Relaxed structures from a DFT study of Hf on Ge's site at the 90° Shockley partial in Ge (Fd-3m)

They can include metastable forms and reference structures, such as a clean host or a free molecule. Learned potentials proposed many of the starting structures, and made any amorphous part.

The defect in the perfect supercell (Ge575Hf, charge -2), relaxed in r2SCAN:
576
Lattice="20.8635 -19.6703 0 20.8635 19.6703 0 0 0 16.0607" pbc="T T T"
Ge 9.275 -6.552 -0.001
Ge 16.23 -6.552 -0.002
Ge 4.639 -3.272 -0.001
Ge 11.593 -3.274 -0.001
Ge 13.911 0.003 -0.001
Ge 20.867 0.004 -0.002
Ge 16.229 3.28 -0.001
Ge 23.185 3.282 -0.002
Ge 23.186 5.74 -0.001
Ge 18.549 6.558 0.001
Ge 25.503 6.561 -0.001
Ge 25.503 9.019 -0.002
Ge 13.912 9.724 0.006
Ge 20.868 9.838 0.001
Ge 27.82 9.84 0
Ge 27.821 12.298 -0.001
Ge 16.263 13.094 0.032
Ge 23.186 13.118 0
Ge 18.648 16.433 0.003
Ge 19.703 -16.386 2.005
Ge 19.706 -13.927 2.004
Ge 26.66 -13.926 2.004
Ge 15.068 -13.109 2.005
Ge 22.023 -13.107 2.005
Ge 15.071 -10.651 2.005
Ge 22.026 -10.649 2.004
Ge 28.975 -10.647 2.002
Ge 10.434 -9.83 2.006
Ge 17.388 -9.83 2.005
Ge 24.343 -9.827 2.005
Ge 31.293 -9.825 2.011
Ge 10.435 -7.372 2.006
Ge 17.39 -7.372 2.005
Ge 24.346 -7.369 2.003
Ge 31.285 -7.364 1.99
Ge 12.752 -6.552 2.006
Ge 19.707 -6.552 2.005
Ge 26.664 -6.549 2
Ge 5.799 -4.094 2.006
Ge 12.753 -4.094 2.006
Ge 19.709 -4.094 2.004
Ge 26.665 -4.091 2
Ge 8.116 -3.273 2.006
Ge 15.07 -3.274 2.006
Ge 22.027 -3.274 2.004
Ge 28.982 -3.266 1.988
Ge 1.161 -0.811 2.005
Ge 8.115 -0.815 2.005
Ge 15.071 -0.816 2.006
Ge 22.027 -0.816 2.005
Ge 28.973 -0.81 2.001
Ge 35.922 -0.805 1.988
Ge 3.479 0.008 2.006
Ge 10.433 0.004 2.006
Ge 17.389 0.003 2.006
Ge 24.344 0.004 2.004
Ge 31.291 0.001 1.986
Ge 38.245 0.008 2.009
Ge 3.479 2.466 2.004
Ge 10.432 2.462 2.005
Ge 17.39 2.461 2.006
Ge 24.344 2.462 2.005
Ge 31.296 2.461 2.001
Ge 38.247 2.467 2.003
Ge 5.797 3.286 2.006
Ge 12.751 3.28 2.006
Ge 19.707 3.281 2.007
Ge 26.661 3.283 2.004
Ge 33.613 3.281 2
Ge 12.749 5.739 2.007
Ge 19.709 5.739 2.008
Ge 26.662 5.741 2.005
Ge 33.615 5.739 2.002
Ge 15.073 6.542 2.014
Ge 8.115 6.565 2.006
Ge 22.026 6.56 2.008
Ge 28.979 6.561 2.005
Ge 15.086 8.998 2.035
Ge 22.027 9.018 2.008
Ge 28.98 9.019 2.006
Ge 17.398 9.827 2.013
Ge 24.344 9.839 2.008
Ge 17.407 12.285 2.043
Ge 24.345 12.297 2.007
Ge 19.721 13.114 2.012
Ge 26.662 13.119 2.007
Ge 19.727 15.57 2.033
Ge 22.04 16.401 2.012
Ge 33.619 -6.574 2.052
Ge 33.541 -4.038 2.098
Ge 35.955 -3.267 2.056
Ge 20.865 -19.662 4.015
Ge 20.865 -17.204 4.012
Ge 23.182 -16.385 4.013
Ge 16.229 -13.927 4.011
Ge 23.183 -13.927 4.011
Ge 18.546 -13.107 4.013
Ge 25.501 -13.107 4.013
Ge 11.593 -10.651 4.012
Ge 18.549 -10.649 4.012
Ge 25.501 -10.649 4.011
Ge 13.91 -9.831 4.013
Ge 20.866 -9.829 4.013
Ge 27.818 -9.828 4.014
Ge 13.912 -7.373 4.013
Ge 20.868 -7.371 4.011
Ge 27.819 -7.37 4.009
Ge 9.275 -6.552 4.014
Ge 16.229 -6.552 4.013
Ge 30.138 -6.553 4.014
Ge 23.186 -6.55 4.012
Ge 9.275 -4.094 4.013
Ge 16.231 -4.094 4.013
Ge 23.186 -4.092 4.011
Ge 30.107 -4.097 4.01
Ge 37.109 -4.106 4.049
Ge 4.644 -3.272 4.017
Ge 11.592 -3.274 4.014
Ge 18.548 -3.274 4.013
Ge 25.505 -3.272 4.01
Ge 4.638 -0.814 4.013
Ge 11.593 -0.816 4.013
Ge 18.549 -0.816 4.013
Ge 25.502 -0.814 4.012
Ge 32.45 -0.784 4.008
Ge 39.41 -0.809 4.015
Ge 6.956 0.006 4.014
Ge 13.91 0.003 4.014
Ge 20.866 0.004 4.014
Ge 27.818 0.007 4.013
Ge 34.777 0.007 4.012
Ge 6.956 2.464 4.012
Ge 13.911 2.461 4.014
Ge 20.867 2.462 4.014
Ge 27.82 2.465 4.012
Ge 34.772 2.467 4.009
Ge 9.274 3.284 4.014
Ge 16.23 3.275 4.017
Ge 23.185 3.282 4.014
Ge 30.137 3.283 4.011
Ge 37.09 3.286 4.014
Ge 9.272 5.742 4.013
Ge 16.233 5.732 4.023
Ge 23.186 5.74 4.015
Ge 30.138 5.741 4.011
Ge 11.59 6.56 4.016
Ge 18.549 6.556 4.019
Ge 25.502 6.561 4.014
Ge 32.456 6.56 4.011
Ge 11.587 9.018 4.016
Ge 18.554 9.013 4.024
Ge 25.503 9.019 4.014
Ge 13.907 9.83 4.026
Ge 20.87 9.836 4.019
Ge 27.82 9.841 4.015
Ge 13.928 12.289 4.049
Ge 20.873 12.294 4.024
Ge 27.821 12.298 4.014
Ge 16.24 13.111 4.04
Ge 23.189 13.119 4.018
Ge 23.192 15.576 4.021
Ge 18.555 16.404 4.026
Ge 32.407 -3.239 4.117
Ge 19.704 -16.385 6.021
Ge 19.706 -13.927 6.019
Ge 26.66 -13.927 6.02
Ge 15.069 -13.108 6.021
Ge 22.024 -13.107 6.021
Ge 15.071 -10.65 6.02
Ge 22.026 -10.649 6.019
Ge 28.978 -10.648 6.021
Ge 10.433 -9.83 6.021
Ge 17.388 -9.83 6.021
Ge 24.343 -9.828 6.021
Ge 31.295 -9.828 6.025
Ge 10.435 -7.372 6.02
Ge 17.39 -7.372 6.02
Ge 24.345 -7.37 6.019
Ge 31.291 -7.37 6.026
Ge 12.752 -6.552 6.022
Ge 19.707 -6.551 6.021
Ge 33.609 -6.551 6.039
Ge 26.663 -6.549 6.021
Ge 5.8 -4.093 6.024
Ge 12.753 -4.094 6.021
Ge 19.709 -4.094 6.019
Ge 26.657 -4.091 6.021
Ge 8.117 -3.273 6.023
Ge 15.07 -3.275 6.021
Ge 22.026 -3.273 6.021
Ge 28.973 -3.271 6.033
Ge 35.932 -3.267 6.037
Ge 1.161 -0.813 6.021
Ge 8.116 -0.815 6.02
Ge 15.071 -0.817 6.021
Ge 22.026 -0.815 6.021
Ge 28.977 -0.812 6.02
Ge 35.93 -0.809 6.024
Ge 3.479 0.007 6.022
Ge 10.433 0.005 6.022
Ge 17.389 0.002 6.023
Ge 24.343 0.005 6.022
Ge 31.293 0.011 6.031
Ge 38.248 0.008 6.024
Ge 3.479 2.465 6.02
Ge 10.433 2.463 6.021
Ge 17.391 2.459 6.024
Ge 24.344 2.463 6.021
Ge 31.294 2.468 6.021
Ge 38.25 2.466 6.021
Ge 5.797 3.285 6.021
Ge 12.751 3.282 6.022
Ge 19.707 3.28 6.024
Ge 26.661 3.284 6.022
Ge 33.614 3.283 6.021
Ge 12.751 5.74 6.023
Ge 19.709 5.738 6.026
Ge 26.662 5.741 6.021
Ge 33.615 5.741 6.018
Ge 8.114 6.564 6.022
Ge 15.069 6.558 6.026
Ge 22.026 6.56 6.024
Ge 28.979 6.562 6.02
Ge 15.072 9.016 6.033
Ge 22.028 9.018 6.026
Ge 28.98 9.02 6.021
Ge 17.39 9.835 6.03
Ge 24.344 9.839 6.024
Ge 17.397 12.292 6.045
Ge 24.346 12.297 6.025
Ge 19.71 13.119 6.029
Ge 26.662 13.119 6.024
Ge 19.711 15.577 6.033
Ge 22.027 16.399 6.026
Ge 33.621 -4.096 6.068
Ge 20.862 -19.663 8.028
Ge 20.865 -17.205 8.027
Ge 23.182 -16.385 8.028
Ge 16.229 -13.929 8.027
Ge 23.184 -13.927 8.027
Ge 18.546 -13.107 8.028
Ge 25.501 -13.106 8.028
Ge 11.593 -10.65 8.027
Ge 18.548 -10.65 8.027
Ge 25.503 -10.648 8.027
Ge 13.911 -9.83 8.029
Ge 20.866 -9.829 8.028
Ge 27.819 -9.825 8.03
Ge 13.912 -7.372 8.028
Ge 20.868 -7.371 8.027
Ge 27.822 -7.367 8.029
Ge 9.275 -6.552 8.03
Ge 16.23 -6.552 8.029
Ge 23.185 -6.549 8.028
Ge 30.138 -6.544 8.036
Ge 9.276 -4.094 8.029
Ge 16.231 -4.094 8.028
Ge 23.186 -4.092 8.028
Ge 30.14 -4.085 8.037
Ge 37.088 -4.09 8.042
Ge 4.638 -3.272 8.032
Ge 11.594 -3.274 8.03
Ge 18.548 -3.275 8.029
Ge 25.504 -3.273 8.034
Ge 4.639 -0.814 8.028
Ge 11.593 -0.816 8.028
Ge 18.549 -0.817 8.029
Ge 25.505 -0.815 8.027
Ge 32.45 -0.817 8.035
Ge 39.408 -0.813 8.03
Ge 6.956 0.006 8.029
Ge 13.911 0.004 8.03
Ge 20.866 0.004 8.03
Ge 27.822 0.004 8.034
Ge 34.767 0.004 8.034
Ge 6.956 2.464 8.027
Ge 13.912 2.461 8.028
Ge 20.868 2.461 8.03
Ge 27.822 2.462 8.027
Ge 34.771 2.463 8.028
Ge 9.273 3.284 8.029
Ge 16.229 3.281 8.031
Ge 23.185 3.282 8.03
Ge 30.138 3.285 8.033
Ge 37.088 3.284 8.03
Ge 9.274 5.742 8.028
Ge 16.23 5.74 8.033
Ge 23.186 5.74 8.03
Ge 30.137 5.742 8.027
Ge 11.591 6.564 8.03
Ge 18.547 6.56 8.034
Ge 25.503 6.561 8.03
Ge 32.455 6.563 8.027
Ge 11.591 9.022 8.031
Ge 18.549 9.017 8.036
Ge 25.504 9.019 8.03
Ge 13.908 9.845 8.036
Ge 20.866 9.84 8.033
Ge 27.82 9.84 8.03
Ge 13.907 12.303 8.045
Ge 20.867 12.298 8.037
Ge 27.821 12.298 8.03
Ge 16.224 13.122 8.041
Ge 23.184 13.119 8.033
Ge 23.185 15.577 8.032
Ge 18.541 16.4 8.035
Ge 32.459 -3.274 8.074
Ge 19.702 -16.385 10.035
Ge 19.706 -13.928 10.034
Ge 26.661 -13.927 10.035
Ge 15.068 -13.109 10.036
Ge 22.024 -13.106 10.036
Ge 15.071 -10.651 10.035
Ge 22.027 -10.648 10.035
Ge 28.98 -10.646 10.035
Ge 10.434 -9.831 10.037
Ge 17.388 -9.83 10.036
Ge 24.343 -9.826 10.036
Ge 31.294 -9.817 10.034
Ge 10.435 -7.373 10.036
Ge 17.39 -7.372 10.035
Ge 24.346 -7.368 10.034
Ge 31.301 -7.359 10.044
Ge 12.752 -6.552 10.037
Ge 19.708 -6.552 10.036
Ge 26.661 -6.544 10.037
Ge 33.609 -6.509 10.035
Ge 5.8 -4.094 10.036
Ge 12.754 -4.094 10.036
Ge 19.708 -4.094 10.035
Ge 26.677 -4.087 10.037
Ge 8.116 -3.273 10.037
Ge 15.071 -3.274 10.037
Ge 22.025 -3.274 10.037
Ge 35.893 -3.28 10.03
Ge 1.161 -0.814 10.034
Ge 8.116 -0.815 10.035
Ge 15.071 -0.816 10.036
Ge 22.028 -0.816 10.036
Ge 28.989 -0.82 10.033
Ge 35.923 -0.82 10.042
Ge 3.478 0.007 10.036
Ge 10.433 0.005 10.036
Ge 17.389 0.003 10.037
Ge 24.345 0.004 10.037
Ge 38.238 0.006 10.033
Ge 3.479 2.465 10.035
Ge 10.433 2.463 10.035
Ge 17.39 2.46 10.036
Ge 24.345 2.462 10.036
Ge 31.296 2.453 10.035
Ge 38.249 2.463 10.035
Ge 5.796 3.286 10.036
Ge 12.751 3.283 10.036
Ge 19.707 3.282 10.039
Ge 26.663 3.282 10.037
Ge 33.609 3.285 10.035
Ge 12.751 5.74 10.035
Ge 19.708 5.74 10.039
Ge 26.663 5.74 10.036
Ge 33.614 5.742 10.033
Ge 8.114 6.566 10.035
Ge 15.067 6.564 10.039
Ge 22.025 6.561 10.039
Ge 28.979 6.562 10.037
Ge 15.069 9.022 10.04
Ge 22.027 9.018 10.038
Ge 28.98 9.02 10.037
Ge 17.385 9.845 10.04
Ge 24.344 9.84 10.039
Ge 24.344 12.298 10.038
Ge 19.699 13.12 10.041
Ge 26.661 13.119 10.039
Ge 19.701 15.577 10.04
Ge 22.02 16.399 10.039
Ge 33.553 -4.047 10.136
Ge 29.001 -3.279 10.064
Ge 31.308 -0.006 10.059
Ge 17.38 12.303 10.051
Ge 20.862 -19.662 12.04
Ge 20.864 -17.204 12.04
Ge 23.182 -16.384 12.043
Ge 16.228 -13.931 12.042
Ge 23.184 -13.926 12.042
Ge 18.545 -13.108 12.043
Ge 25.501 -13.104 12.043
Ge 11.594 -10.652 12.043
Ge 18.549 -10.65 12.042
Ge 25.506 -10.646 12.042
Ge 13.911 -9.831 12.044
Ge 20.866 -9.829 12.043
Ge 27.821 -9.818 12.042
Ge 13.912 -7.373 12.043
Ge 20.869 -7.371 12.043
Ge 27.831 -7.36 12.039
Ge 9.275 -6.552 12.045
Ge 16.23 -6.552 12.044
Ge 23.186 -6.55 12.044
Ge 30.135 -6.506 12.038
Ge 9.276 -4.094 12.043
Ge 16.231 -4.094 12.043
Ge 23.188 -4.092 12.042
Ge 37.063 -4.069 12.047
Ge 30.263 -4.044 12.038
Ge 4.64 -3.272 12.045
Ge 11.593 -3.274 12.045
Ge 18.548 -3.274 12.044
Ge 25.505 -3.273 12.041
Ge 32.45 -0.933 12.031
Ge 4.638 -0.814 12.042
Ge 11.593 -0.816 12.043
Ge 18.55 -0.817 12.043
Ge 25.508 -0.815 12.042
Ge 39.408 -0.811 12.035
Ge 6.956 0.006 12.044
Ge 13.91 0.004 12.045
Ge 20.867 0.004 12.045
Ge 27.826 0.002 12.041
Ge 34.731 0.003 12.034
Ge 6.956 2.464 12.042
Ge 13.911 2.462 12.042
Ge 20.868 2.461 12.044
Ge 27.823 2.459 12.042
Ge 34.768 2.457 12.037
Ge 9.273 3.284 12.043
Ge 16.229 3.279 12.044
Ge 23.185 3.282 12.045
Ge 30.14 3.283 12.041
Ge 37.083 3.282 12.041
Ge 9.273 5.742 12.041
Ge 16.231 5.737 12.04
Ge 23.186 5.74 12.045
Ge 30.138 5.74 12.042
Ge 11.59 6.562 12.041
Ge 18.547 6.561 12.048
Ge 25.503 6.561 12.045
Ge 32.455 6.561 12.043
Ge 11.589 9.019 12.036
Ge 18.548 9.02 12.043
Ge 25.504 9.019 12.044
Ge 20.866 9.839 12.046
Ge 27.821 9.84 12.046
Ge 13.897 9.855 12.038
Ge 20.864 12.297 12.043
Ge 27.822 12.298 12.044
Ge 16.199 13.14 12.044
Ge 23.182 13.119 12.047
Ge 23.187 15.577 12.04
Ge 18.524 16.404 12.038
Ge 13.879 12.314 12.051
Ge 32.659 -3.398 12.373
Ge 35.705 -3.288 13.947
Ge 19.699 -16.389 14.048
Ge 19.704 -13.93 14.049
Ge 26.661 -13.925 14.049
Ge 15.068 -13.109 14.05
Ge 22.026 -10.649 14.049
Ge 28.98 -10.643 14.048
Ge 24.343 -9.827 14.05
Ge 31.295 -9.813 14.037
Ge 24.348 -7.369 14.05
Ge 31.315 -7.355 14.026
Ge 26.665 -6.545 14.046
Ge 33.561 -6.353 13.963
Ge 26.675 -4.088 14.043
Ge 28.995 -3.28 14.015
Ge 1.16 -0.811 14.046
Ge 28.99 -0.821 14.045
Ge 35.916 -0.837 14.021
Ge 24.345 0.004 14.05
Ge 31.31 -0.003 14.013
Ge 38.23 -0.001 14.035
Ge 3.479 2.466 14.049
Ge 10.433 2.463 14.05
Ge 31.296 2.453 14.045
Ge 38.244 2.459 14.047
Ge 26.663 3.282 14.05
Ge 33.611 3.28 14.046
Ge 12.749 5.74 14.047
Ge 33.615 5.738 14.049
Ge 8.115 6.567 14.049
Ge 15.069 6.552 14.05
Ge 15.08 9.011 14.022
Ge 17.379 12.305 14.037
Ge 19.715 15.571 14.021
Ge 22.03 16.401 14.049
Ge 22.022 -13.108 14.05
Ge 15.071 -10.651 14.05
Ge 10.434 -9.83 14.052
Ge 17.388 -9.83 14.051
Ge 10.435 -7.373 14.051
Ge 17.39 -7.372 14.05
Ge 12.752 -6.552 14.052
Ge 19.707 -6.552 14.051
Ge 5.799 -4.094 14.051
Ge 12.753 -4.094 14.051
Ge 19.71 -4.094 14.05
Ge 8.116 -3.273 14.053
Ge 15.07 -3.274 14.052
Ge 22.027 -3.274 14.051
Ge 8.116 -0.815 14.05
Ge 15.071 -0.816 14.051
Ge 22.028 -0.816 14.051
Ge 3.479 0.008 14.051
Ge 10.433 0.005 14.052
Ge 17.389 0.003 14.052
Ge 17.39 2.461 14.051
Ge 24.346 2.462 14.051
Ge 5.797 3.286 14.05
Ge 12.751 3.282 14.052
Ge 19.707 3.281 14.053
Ge 19.709 5.739 14.052
Ge 26.663 5.74 14.051
Ge 22.026 6.56 14.054
Ge 28.98 6.561 14.051
Ge 22.027 9.018 14.051
Ge 28.98 9.018 14.052
Ge 17.392 9.844 14.055
Ge 24.344 9.839 14.053
Ge 24.345 12.297 14.051
Ge 19.703 13.114 14.054
Ge 26.662 13.119 14.053
Hf 34.636 -4.817 15.819
Ge 32.48 -3.289 15.845
Ge 30.147 -6.53 16.032
Ge 30.154 -4.068 16.04
Ge 37.197 -4.036 16.038
Ge 32.437 -0.836 16.038
Ge 39.404 -0.783 16.05
Ge 27.823 0.004 16.048
Ge 34.756 -0.01 16.03
Ge 13.902 12.17 16.041
Ge 20.869 -19.657 16.057
Ge 20.865 -17.199 16.055
Ge 23.184 -16.383 16.058
Ge 16.227 -13.931 16.056
Ge 23.185 -13.925 16.057
Ge 18.544 -13.109 16.058
Ge 25.502 -13.104 16.058
Ge 11.594 -10.651 16.058
Ge 18.548 -10.651 16.057
Ge 25.504 -10.646 16.056
Ge 13.911 -9.83 16.059
Ge 20.865 -9.83 16.058
Ge 27.821 -9.821 16.056
Ge 13.912 -7.373 16.058
Ge 20.868 -7.371 16.057
Ge 27.831 -7.362 16.053
Ge 23.185 -6.55 16.057
Ge 9.276 -4.094 16.059
Ge 16.231 -4.094 16.058
Ge 23.189 -4.092 16.056
Ge 18.548 -3.274 16.059
Ge 25.508 -3.273 16.051
Ge 4.638 -0.815 16.057
Ge 11.593 -0.816 16.058
Ge 18.549 -0.817 16.058
Ge 25.506 -0.815 16.056
Ge 6.955 0.005 16.059
Ge 6.955 2.463 16.057
Ge 13.911 2.461 16.058
Ge 20.868 2.461 16.059
Ge 27.822 2.462 16.056
Ge 34.769 2.452 16.053
Ge 9.272 3.281 16.059
Ge 30.139 3.28 16.053
Ge 37.084 3.28 16.056
Ge 9.268 5.739 16.056
Ge 16.232 5.738 16.058
Ge 30.139 5.738 16.057
Ge 11.587 6.553 16.058
Ge 32.455 6.561 16.057
Ge 11.56 9.012 16.052
Ge 18.551 9.016 16.058
Ge 20.869 12.295 16.057
Ge 23.185 15.575 16.057
